Simulation summary

The (001) surface of cotunnite-type MnF2 in Pnma (10.3 Å film) was studied in DFT-PBEsol (remark: not the ground state; doubtful: the cells may differ in a second way, such as a distortion that only some of them made, so their differences needn't come from the stated change), where its calculated band-gap energy equals 1.6 eV. Experiment gives bulk MnF2 (rutile, P42/mnm) a band gap of 9.0 eV.
Within HISS, the (311) surface of Ag (metallic silver) in Fm$\bar{3}$m (15.9 Å film) is found to have a calculated band-gap energy of 0.0 eV. Measurements on bulk Ag (Fm-3m) find a band gap of 0 eV (a metal, no gap).
Within DFT-HSE06, the NaICl$_{2}$(10$\bar{1}$0) surface in P6$_{3}$/mmc (3.8 Å film) is found to have a calculated band-gap energy of 3.2 eV.
Within DFT-r2SCAN, NaAlSnPbO$_{6}$ in R3 is found to have a calculated band-gap energy of 1.4 eV.